{"formula": "In2O3 with an amorphous structure", "case": "O atom (bonded to 4 In at 2.08 to 2.36 Å), pristine, quenched model 5", "xc": "HSE06 on r2SCAN geometries", "remark": "such values missed their lab check; a learned potential made the glass", "electric quadrupole coupling constant C_Q of the O-17 nucleus [MHz]": -3.59}
{"formula": "amorphous In-Ga-Zn-O (In:Ga:Zn = 3:1:1)", "case": "O atom (bonded to 3 In and 1 Zn; 3.72 Å from the defect) at interstitial H (charge +1; as a hydroxyl; nearest metals In at 2.4 Å, Zn at 2.6 Å, In at 2.6 Å, In at 2.9 Å and Ga at 3.0 Å)", "xc": "HSE06 on r2SCAN geometries", "remark": "such values missed their lab check; a learned potential made the glass", "electric quadrupole coupling constant C_Q of the O-17 nucleus [MHz]": -1.96}
{"formula": "amorphous Ga-Zn-O with Ga:Zn = 5:1", "case": "O atom (bonded to 3 Ga at 1.81 to 2.03 Å), pristine, quenched model 4", "xc": "r2SCAN meta-GGA", "remark": "such values missed their lab check; a learned potential made the glass", "electric quadrupole coupling constant C_Q of the O-17 nucleus [MHz]": 5.25, "asymmetry parameter of the nuclear quadrupole interaction": 0.32}
{"formula": "amorphous Ga-Zn oxide (Ga:Zn = 2:1)", "case": "O atom (bonded to 2 Ga and 1 Zn; 2.86 Å from the defect) at an O vacancy holding two H (charge 0; as two H on metals; the missing O was bonded to 3 Ga; nearest metals Ga at 1.8 Å, Ga at 2.1 Å, Ga at 2.2 Å, Zn at 3.4 Å and Ga at 3.5 Å)", "xc": "HSE06 on r2SCAN geometries", "remark": "such values missed their lab check; a learned potential made the glass", "electric quadrupole coupling constant C_Q of the O-17 nucleus [MHz]": 5.92}
{"formula": "amorphous Ga-Zn-O with Ga:Zn = 1:1", "case": "O atom (bonded to 1 Ga and 3 Zn; 3.85 Å from the defect) at an O vacancy with one H 2.2 Å away (charge -1; as H on metal; the missing O was bonded to 1 Ga and 3 Zn; the metals nearest to the vacant site are Ga at 1.5 Å, Zn at 1.7 Å, Zn at 1.8 Å, Zn at 2.0 Å and Ga at 3.3 Å)", "xc": "HSE06 on r2SCAN geometries", "remark": "such values missed their lab check; a learned potential made the glass; metals trap two of the electrons", "electric quadrupole coupling constant C_Q of the O-17 nucleus [MHz]": -3.20}
{"formula": "amorphous In-Ga-Zn-O (In:Ga:Zn = 1:4:1)", "case": "O atom (bonded to 1 In and 2 Ga; to 2 Ga and 1 Zn without the defect; 2.51 Å from the defect) at an O vacancy (charge +2; the missing O was bonded to 1 In and 2 Ga; nearest metals Ga at 2.1 Å, In at 2.1 Å, Ga at 2.6 Å, Ga at 3.0 Å and In at 3.5 Å)", "xc": "LAK on r2SCAN geometries", "remark": "such values missed their lab check; a learned potential made the glass", "electric quadrupole coupling constant C_Q of the O-17 nucleus [MHz]": -3.85}
{"formula": "amorphous In-Ga-Zn oxide (In:Ga:Zn = 1:3:2)", "case": "O atom (bonded to 2 Ga and 1 Zn; 4.00 Å from the defect) at an O vacancy with one H 2.6 Å away (charge -1; as H on metal; the missing O was bonded to 1 Ga and 3 Zn; the metals nearest to the vacant site are Ga at 1.5 Å, Zn at 1.7 Å, Zn at 1.8 Å, Zn at 3.0 Å and Ga at 3.3 Å)", "xc": "LAK on r2SCAN geometries", "remark": "such values missed their lab check; a learned potential made the glass; metals trap two of the electrons, and in HSE06 such forms are almost never as stable as charge +1", "electric quadrupole coupling constant C_Q of the O-17 nucleus [MHz]": 5.45}
{"formula": "amorphous In-Ga-Zn-O (In:Ga:Zn = 10:1:1)", "case": "O atom (bonded to 2 In and 1 Zn; to 3 In and 1 Zn without the defect; 3.02 Å from the defect) at interstitial H (charge -1; as a hydroxyl; nearest metals In at 2.6 Å, In at 2.6 Å, In at 2.7 Å, In at 2.8 Å and In at 3.1 Å)", "xc": "HSE06 on r2SCAN geometries", "remark": "such values missed their lab check; a learned potential made the glass; it may ionize in a larger cell; metals trap two of the electrons, and in HSE06 such forms are almost never as stable as charge +1", "electric quadrupole coupling constant C_Q of the O-17 nucleus [MHz]": 5.59}
{"formula": "amorphous In-Ga-O with In:Ga = 1:2", "case": "O atom (bonded to 1 In and 2 Ga; 3.83 Å from the defect) at interstitial H (charge -1; as a hydroxyl; nearest metals Ga at 2.5 Å, Ga at 2.6 Å, In at 2.6 Å, Ga at 2.8 Å and In at 2.8 Å)", "xc": "HSE06 on r2SCAN geometries", "remark": "such values missed their lab check; a learned potential made the glass; metals trap two of the electrons, and in HSE06 such forms are almost never as stable as charge +1; includes a lasting rearrangement of the glass", "electric quadrupole coupling constant C_Q of the O-17 nucleus [MHz]": 5.63}
{"formula": "amorphous In-Ga oxide (In:Ga = 1:1)", "case": "O atom (bonded to 3 Ga; 3.40 Å from the defect) at an O vacancy holding two H (charge +2; as one H on metal and a hydroxyl; the missing O was bonded to 3 Ga; nearest metals Ga at 1.9 Å, Ga at 2.0 Å, Ga at 2.4 Å, In at 3.3 Å and Ga at 3.3 Å)", "xc": "LAK on r2SCAN geometries", "remark": "such values missed their lab check; a learned potential made the glass", "electric quadrupole coupling constant C_Q of the O-17 nucleus [MHz]": 5.54}
{"formula": "amorphous In-Ga-Zn-O (In:Ga:Zn = 3:1:2)", "case": "O atom (bonded to 4 In; 3.16 Å from the defect) at an O vacancy holding two H (charge 0; as two H on metals; the missing O was bonded to 2 In, 1 Ga and 1 Zn; nearest metals In at 2.0 Å, In at 2.2 Å, Ga at 2.3 Å, Zn at 2.8 Å and Ga at 3.3 Å)", "xc": "HSE06 on r2SCAN geometries", "remark": "such values missed their lab check; a learned potential made the glass; includes a lasting rearrangement of the glass", "electric quadrupole coupling constant C_Q of the O-17 nucleus [MHz]": 1.17}
{"formula": "Ga2O3 with an amorphous structure", "case": "O atom (bonded to 3 Ga at 1.82 to 1.99 Å), pristine, quenched model 5", "xc": "r2SCAN meta-GGA", "remark": "such values missed their lab check; a learned potential made the glass", "electric quadrupole coupling constant C_Q of the O-17 nucleus [MHz]": 5.34, "asymmetry parameter of the nuclear quadrupole interaction": 0.38}
{"formula": "amorphous Ga-Zn-O with Ga:Zn = 1:2", "case": "O atom (bonded to 1 Ga and 2 Zn; 3.10 Å from the defect) at an O vacancy (charge 0; the missing O was bonded to 1 Ga and 3 Zn; nearest metals Zn at 1.4 Å, Ga at 1.7 Å, Zn at 1.9 Å, Zn at 2.4 Å and Zn at 3.4 Å)", "xc": "LAK on r2SCAN geometries", "remark": "such values missed their lab check; a learned potential made the glass", "electric quadrupole coupling constant C_Q of the O-17 nucleus [MHz]": 4.34}
{"formula": "amorphous In-Ga oxide (In:Ga = 1:5)", "case": "O atom (of a hydroxyl; neighbours Ga at 1.89 Å (which has 4 O), Ga at 1.90 Å (4 O); H at 1.018 Å; 1.02 Å from the defect) at interstitial H (charge +1; as a hydroxyl; nearest metals Ga at 2.3 Å, Ga at 2.5 Å, Ga at 2.6 Å, Ga at 3.0 Å and Ga at 3.2 Å)", "xc": "LAK on r2SCAN geometries", "remark": "such values missed their lab check; a learned potential made the glass", "electric quadrupole coupling constant C_Q of the O-17 nucleus [MHz]": 6.20, "asymmetry parameter of the nuclear quadrupole interaction": 0.40}
{"formula": "amorphous In-Ga-Zn-O (In:Ga:Zn = 2:3:1)", "case": "O atom (bonded to 1 In and 2 Ga; 2.78 Å from the defect) at interstitial H (charge +1; as a hydroxyl; nearest metals Ga at 2.4 Å, Ga at 2.5 Å, Ga at 2.6 Å, In at 2.8 Å and Zn at 2.8 Å)", "xc": "r2SCAN meta-GGA", "remark": "such values missed their lab check; a learned potential made the glass", "electric quadrupole coupling constant C_Q of the O-17 nucleus [MHz]": 4.65, "asymmetry parameter of the nuclear quadrupole interaction": 0.57}
{"formula": "amorphous In-Zn-O with In:Zn = 2:1", "case": "O atom (bonded to 3 In and 1 Zn; to 1 In and 2 Zn without the defect; 2.65 Å from the defect) at interstitial H (charge -1; as H on metal; nearest metals Zn at 1.7 Å, In at 1.9 Å, Zn at 2.8 Å, Zn at 3.0 Å and Zn at 3.4 Å)", "xc": "r2SCAN meta-GGA", "remark": "such values missed their lab check; a learned potential made the glass; usually not the lowest form at this charge; includes a lasting rearrangement of the glass", "electric quadrupole coupling constant C_Q of the O-17 nucleus [MHz]": -2.12, "asymmetry parameter of the nuclear quadrupole interaction": 0.72}
{"formula": "amorphous InGaZnO4 quenched at 270 K/ps", "case": "O atom (bonded to 2 In and 2 Zn; 3.59 Å from the defect) at an O vacancy with one H 3.0 Å away (charge -1; as H on metal; the missing O was bonded to 1 In, 1 Ga and 1 Zn; the metals nearest to the vacant site are Zn at 1.6 Å, In at 2.0 Å, Ga at 2.5 Å, Zn at 3.1 Å and Zn at 3.5 Å)", "xc": "HSE06 on r2SCAN geometries", "remark": "such values missed their lab check; a learned potential made the glass; it may ionize in a larger cell; metals trap two of the electrons, and in HSE06 such forms are almost never as stable as charge +1; includes a lasting rearrangement of the glass", "electric quadrupole coupling constant C_Q of the O-17 nucleus [MHz]": 1.51}
{"formula": "amorphous In-Ga-Zn-O (In:Ga:Zn = 3:2:1)", "case": "O atom (bonded to 1 In, 1 Ga and 1 Zn; 3.78 Å from the defect) at an O vacancy with one H 3.5 Å away (charge -1; as H on metal; the missing O was bonded to 1 Ga and 3 Zn; the metals nearest to the vacant site are Zn at 1.5 Å, Ga at 1.7 Å, Zn at 2.0 Å, In at 3.3 Å and Ga at 3.5 Å)", "xc": "LAK on r2SCAN geometries", "remark": "such values missed their lab check; a learned potential made the glass; metals trap two of the electrons, and in HSE06 such forms are almost never as stable as charge +1", "electric quadrupole coupling constant C_Q of the O-17 nucleus [MHz]": 4.95}
{"formula": "amorphous In-Zn-O with In:Zn = 1:3", "case": "O atom (bonded to 2 In and 2 Zn; to 1 In and 3 Zn without the defect; 3.61 Å from the defect) at interstitial H (charge +1; as a hydroxyl; nearest metals Zn at 2.4 Å, Zn at 2.4 Å, Zn at 2.5 Å, Zn at 2.5 Å and In at 3.0 Å)", "xc": "r2SCAN meta-GGA", "remark": "such values missed their lab check; a learned potential made the glass; includes a lasting rearrangement of the glass", "electric quadrupole coupling constant C_Q of the O-17 nucleus [MHz]": 4.75, "asymmetry parameter of the nuclear quadrupole interaction": 0.20}
{"formula": "amorphous In-Zn-O with In:Zn = 1:1", "case": "O atom (bonded to 4 In; 3.68 Å from the defect) at an O vacancy holding one H (charge +1; as H on metal; the missing O was bonded to 2 In and 2 Zn; nearest metals Zn at 1.9 Å, In at 2.1 Å, Zn at 2.6 Å, In at 3.0 Å and In at 3.6 Å)", "xc": "HSE06 on r2SCAN geometries", "remark": "such values missed their lab check; a learned potential made the glass", "electric quadrupole coupling constant C_Q of the O-17 nucleus [MHz]": -2.68}
{"formula": "amorphous In-Ga-Zn oxide (In:Ga:Zn = 5:1:3)", "case": "O atom (bonded to 1 Ga and 3 Zn; 3.18 Å from the defect) at an O vacancy (charge 0; the missing O was bonded to 2 In and 2 Zn; nearest metals Zn at 1.6 Å, Zn at 1.7 Å, In at 2.0 Å, In at 2.3 Å and Ga at 3.3 Å)", "xc": "LAK on r2SCAN geometries", "remark": "such values missed their lab check; a learned potential made the glass; the structure isn't a minimum in HSE06", "electric quadrupole coupling constant C_Q of the O-17 nucleus [MHz]": 2.77}
{"formula": "amorphous In-Ga-Zn-O (In:Ga:Zn = 1:3:6)", "case": "O atom (bonded to 1 In, 1 Ga and 1 Zn; to 1 In, 1 Ga and 2 Zn without the defect; 1.75 Å from the defect) at interstitial H (charge -1; as a hydroxyl; nearest metals Zn at 2.6 Å, Zn at 2.6 Å, Zn at 2.6 Å, Ga at 2.6 Å and Zn at 2.8 Å)", "xc": "LAK on r2SCAN geometries", "remark": "such values missed their lab check; a learned potential made the glass; it may ionize in a larger cell; metals trap two of the electrons, and in HSE06 such forms are almost never as stable as charge +1; includes a lasting rearrangement of the glass; the sign means little, as η is near 1", "electric quadrupole coupling constant C_Q of the O-17 nucleus [MHz]": -1.67}
{"formula": "amorphous In-Ga-Zn-O (In:Ga:Zn = 1:2:1)", "case": "O atom (bonded to 1 In and 2 Ga; 3.63 Å from the defect) at an O vacancy holding one H (charge -1; as H on metal; the missing O was bonded to 1 In, 1 Ga and 1 Zn; nearest metals Zn at 1.7 Å, Ga at 1.9 Å, In at 2.6 Å, Ga at 3.0 Å and Ga at 3.4 Å)", "xc": "LAK on r2SCAN geometries", "remark": "such values missed their lab check; a learned potential made the glass; it may ionize in a larger cell; metals trap two of the electrons, and in HSE06 such forms are almost never as stable as charge +1", "electric quadrupole coupling constant C_Q of the O-17 nucleus [MHz]": 4.95}
{"formula": "amorphous In-Ga-Zn-O (In:Ga:Zn = 2:1:2)", "case": "O atom (bonded to 1 In, 1 Ga and 1 Zn at 1.80 to 2.10 Å), pristine, quenched model 6", "xc": "HSE06 on r2SCAN geometries", "remark": "such values missed their lab check; a learned potential made the glass", "electric quadrupole coupling constant C_Q of the O-17 nucleus [MHz]": 4.88}